DFT results

With DFT (r2SCAN), we obtain for L12 TiCo₃ (Pm3̄m) (+1.5% uniaxial strain along [111]) (remark: doubtful) a density of states within about 0.2 eV of the Fermi level of 0.838 states/eV per atom, a mean Fermi velocity of 2.777 10⁵ m/s, a spin polarisation near the Fermi level of -92.30 %, a largest spin moment on one atom of 1.286 μB, an energy relative to the unstrained cell of 2.470 meV/atom and a uniaxial stress, positive in tension of 4.897 GPa.